Simulation summary

compound, space group, method, electron effective mass [mₑ]
SnHgLi2TeSe3, No. 8, r2SCAN meta-GGA, 0.15
C2SbO3, No. 12, OFR2, 1.54